## Ti on Mo's site beside an adatom of H in free-standing monolayer 2H-MoSe2
HSE06 results
remark: the same atoms are lower as another defect; a lower bound, as the guest's own compounds aren't counted; not checked against measurements
Mo-rich formation energy of the neutral defect, with Ti and H chemical potentials set by hcp Ti and gaseous H2: 0.15 eV
Se-rich formation energy of the neutral defect, with Ti and H chemical potentials set by hcp Ti and gaseous H2: -2.16 eV

## single Se atom adsorbed on a suspended 2H-MoS2 monolayer
HSE06 results
remark: not checked against measurements
formation energy in the neutral charge state (μ_Se from bulk Se): 1.24 eV

## Au on W's site in free-standing monolayer 2H-WS2
HSE06 results
remark: not checked against measurements
defect formation energy at q = 0 with bulk fcc Au and bcc W reservoirs: 7.38 eV

## substitutional Fe on the Pt site in freestanding 1T-PtSe2 monolayer
r2SCAN+rVV10 results
remark: a lower bound, as the guest's own compounds aren't counted; not checked against measurements
defect formation energy in the neutral charge state, Pt-rich limit, bulk bcc Fe as the Fe reservoir: 0.79 eV
defect formation energy in the neutral charge state, Se-rich limit, bulk bcc Fe as the Fe reservoir: -0.27 eV

## Zn on Sn's site in free-standing monolayer SnS (puckered)
r2SCAN+rVV10 results
remark: a lower bound, as the guest's own compounds aren't counted; not checked against measurements
neutral defect formation energy under Sn-rich conditions, with μ_Zn referenced to hcp Zn: -0.19 eV
neutral defect formation energy under S-rich conditions, with μ_Zn referenced to hcp Zn: -0.95 eV

## Sn-site Ge in free-standing SnO single layer
r2SCAN+rVV10 results
remark: a lower bound, as the guest's own compounds aren't counted; not checked against measurements
formation energy in charge state 0, Sn-rich conditions, with Ge in equilibrium with diamond-structure Ge: 0.54 eV
formation energy in charge state 0, O-rich conditions, with Ge in equilibrium with diamond-structure Ge: -2.09 eV

## single W interstitial in the interior of a freestanding, 2% biaxially tensile-strained 2H-WSe2 monolayer
HSE06 results
remark: the same atoms are lower as another defect; not checked against measurements
defect formation energy in the neutral charge state, with the W chemical potential set by bcc W: 4.29 eV
formation energy of the neutral defect under W-rich conditions: 4.29 eV
formation energy of the neutral defect under Se-rich conditions: 6.20 eV

## Au on S's site in free-standing monolayer 1T-HfS2
HSE06 results
remark: depends on the cell's size; a lower bound, as the guest's own compounds aren't counted; not checked against measurements
formation energy in charge state 0, Hf-rich conditions, with Au in equilibrium with fcc Au: 0.42 eV
formation energy in charge state 0, S-rich conditions, with Au in equilibrium with fcc Au: 3.08 eV